Computed values

Calculations on MoO2Cl2 adsorbed on a full inhibitor layer of (dimethylamino)trimethylsilane (bound by SiMe3(NMe2) + H* → SiC3H9* + C2H7N; 3.1 per nm²), less one molecule per cell, on hydroxylated m-HfO2(-111) (2.3 terminal OH/nm², 2.3 bridging OH/nm²) (1.31 nm² supercell) with r2SCAN+rVV10 (remark: not checked against measurements; the reference layer relaxed to a lower form) yield a molecular adsorption energy (negative if bound) of -2.10 eV.